DFT results

NaPbCoH6 (Cm) was studied in PBEsol, where its ⟨d⟩ from the Na site to its 9 NNs equals 2.397 Å.